At the RPBE//rev-vdW-DF2 level, CH₃CHC* dissociation to CH₂CHC* and H* on Mo/Si-terminated t-MoSi₂(110) shows an activation energy from the adsorbed reactant of 1.00 eV. According to r2SCAN+rVV10//rev-vdW-DF2, the reaction Ru(dmbd)(CO)3* → Ru(CO)3* + dmbd* on Ru(10-15) precovered with 5.9 NH per nm² (1.69 nm² cell, dmbd: 2,3-dimethylbutadiene) (remark: the same calculation in rev-vdW-DF2 missed its lab check on clean surfaces' barriers; the layer rearranges into a higher form than its reference, and a lower one may exist; an adsorbed state may be short-lived; the search may have missed a lower arrangement of the layer) has an activation energy from the adsorbed reactant of 0.82 eV. According to r2SCAN+rVV10//rev-vdW-DF2, H atom transfer from adsorbed CH₃CCH to the Al-terminated Ni₂Al₃(101̄1) surface, leaving CH₃CC* (remark: the same calculation in rev-vdW-DF2 missed its lab check) has an activation energy from the adsorbed reactant of 1.45 eV and a saddle-point energy with respect to the gaseous reactant of -1.35 eV. According to optB88-vdW//rev-vdW-DF2, the reaction Ni(EtCp)2* → Ni(EtCp)* + (EtCp)* on Ni/Si-terminated NiSi(111) precovered with 2.6 H per nm² (in-plane cell area 1.54 nm²) (remark: the same calculation in rev-vdW-DF2 missed its lab check on clean surfaces' barriers; DFT didn't follow the whole path) has an activation energy from the adsorbed reactant of 1.35 eV. According to optB88-vdW//rev-vdW-DF2, Ru(C₂H₅)F₄(a) → Ru(C₂H₄)F₄(a) + H(a) on RuAl(110)-Al/Ru (remark: the same calculation in rev-vdW-DF2 missed its lab check) has an activation energy from the adsorbed reactant of 1.07 eV. According to optB88-vdW//rev-vdW-DF2, the reaction HfCpNCl* → HfNCl* + (Cp)* on Hf/N-terminated HfN(100) (remark: the same calculation in rev-vdW-DF2 missed its lab check; the saddle has no imaginary mode on a rigid slab; close to its periodic image, so may depend on the cell's size; the barrier may be too low, as DFT didn't follow the whole path; DFT didn't follow the whole path) has an activation energy from the adsorbed reactant of 1.35 eV. According to r2SCAN+rVV10//rev-vdW-DF2, the reaction N₂O* → N₂* + O* on Rh(111) precovered with 1.3 hfac per nm² (1.57 nm² cell, hfac: hexafluoroacetylacetonate) (remark: the same calculation in rev-vdW-DF2 missed its lab check on clean surfaces' barriers; the slab's lower magnetic state isn't used) has an activation energy from the adsorbed reactant of 0.13 eV, a reverse barrier height, Eb,rev, from products at infinite separation on the surface of 2.96 eV and a saddle-point energy with respect to the gaseous reactant of -0.55 eV. According to RPBE//rev-vdW-DF2, the reaction Cu(P(CH3)3)(acac)* → Cu(CH3C(O)CHC(CH2)O)(P(CH3)3)* + H* on Al-terminated θ-CuAl2(001) precovered with 16.4 H per nm² (1.83 nm² cell, acac: acetylacetonate) (remark: the surface itself rearranges; a bond is so stretched that an adsorbate may be little more than its pieces; the layer rearranges into a higher form than its reference, and a lower one may exist; an adsorbed state may be short-lived; it may split as it lands; may include a further rebuilding of the surface; a lower path, on which other bonds change too, may exist; the reactant is unbound in this method, so this means little) has an activation energy from the adsorbed reactant of 2.04 eV. According to optB88-vdW//rev-vdW-DF2, H atom transfer from adsorbed AlH₂(CH₂CHCH₂) to the Al-terminated NiAl(100) surface, leaving AlH(CH₂CHCH₂)* (remark: the same calculation in rev-vdW-DF2 missed its lab check) has an activation energy from the adsorbed reactant of 0.43 eV and a saddle-point energy with respect to the gaseous reactant of -2.85 eV. At the r2SCAN+rVV10//rev-vdW-DF2 level, the reaction Mo((CH3)3CN)2(NH2)* → Mo((CH3)3CN)(NH2)* + (CH3)3CN* on Mo/N-terminated β-Mo2N(001) (remark: the same calculation in rev-vdW-DF2 missed its lab check; the program warned about an electronic state; only an estimate, as no saddle converged) shows an activation energy from the adsorbed reactant of 0.87 eV. According to r2SCAN+rVV10//rev-vdW-DF2, the reaction Ir(EtCp)(cod)* → Ir(cyclo[CCH2CH2CHCHCH2CH2CH])(EtCp)* + H* on Ir(211) precovered with 7.7 NH per nm² (1.82 nm² cell, cod: 1,5-cyclooctadiene) (remark: the same calculation in rev-vdW-DF2 missed its lab check on clean surfaces' barriers; an adsorbed state may be short-lived) has an activation energy from the adsorbed reactant of 0.87 eV. At the optB88-vdW//rev-vdW-DF2 level, Si₂H₆* → SiH₃SiH₂* + H* on Mo(321) precovered with 6.3 I/nm² (in-plane cell area 1.11 nm²) (remark: the same calculation in rev-vdW-DF2 missed its lab check on clean surfaces' barriers; the layer rearranges into a higher form than its reference, and a lower one may exist; an adsorbate has partly split; an adsorbed state may be short-lived; it may split as it lands; the saddle is mainly another motion than the bond's breaking) shows an activation energy from the adsorbed reactant of 0.20 eV. According to RPBE//rev-vdW-DF2, the reaction SiH2Cl2* → SiHCl2* + H* on Si-terminated CoSi2(111) precovered with 1.3 iPr-amd per nm² (1.49 nm² cell, iPr-amd: N,N'-diisopropylacetamidinate) (remark: the reactant is unbound in this method, so this means little) has an activation energy from the adsorbed reactant of 1.69 eV. According to RPBE//rev-vdW-DF2, the reaction H2* → 2 H* on Al/Cu-terminated η2-CuAl(001) (axes b < c < a) has an activation energy from the adsorbed reactant of 0.63 eV and a saddle-point energy with respect to the gaseous reactant of 0.64 eV. According to rev-vdW-DF2, the reaction Zr(CH3CH(CH2)CH3)Cl3* → Zr(CH3C(CH2)CH3)Cl3* + H* on Al-terminated D023-ZrAl3(110) (remark: this method missed its lab check; the barrier may be too low, as DFT didn't follow the whole path) has an activation energy from the adsorbed reactant of 0.48 eV. At the rev-vdW-DF2 level, the elementary step MoOCl₄* → MoCl₄* + O* on the Si-terminated (110) surface of Mo₃Si at a preadsorbed Si coverage of 8.9 nm⁻² (in-plane cell area 1.35 nm²) (remark: this method missed its lab check on clean surfaces' barriers; an adsorbed state may be short-lived; it may split as it lands; the surface itself rearranges; only an estimate, as no saddle converged) shows an activation energy from the adsorbed reactant of 1.32 eV. At the r2SCAN+rVV10//rev-vdW-DF2 level, the elementary step Si₃H₈* → SiH₃SiH₂SiH₂* + H* on the Si-terminated (101̄2) surface of NbSi₂ at a preadsorbed Si coverage of 13.7 nm⁻² (in-plane cell area 1.53 nm²) (remark: the same calculation in rev-vdW-DF2 missed its lab check on clean surfaces' barriers; the layer has a lower arrangement that the search missed) shows an activation energy from the adsorbed reactant of 0.58 eV, a reverse barrier height, Eb,rev, from products at infinite separation on the surface of 1.69 eV and a saddle-point energy with respect to the gaseous reactant of 0.03 eV. According to RPBE//rev-vdW-DF2, SiClF₃* → SiClF₂* + F* on Si-terminated HfSi(210) (b < c < a) (remark: DFT didn't follow the whole path; the reactant is unbound in this method, so this means little) has an activation energy from the adsorbed reactant of 0.43 eV. At the rev-vdW-DF2 level, the elementary step CH₃NCH₂* + * → CH₃NCH* + H* on Ni(111) (remark: this method missed its lab check) shows an activation energy from the adsorbed reactant of 0.22 eV and a saddle-point energy with respect to the gaseous reactant of -1.11 eV.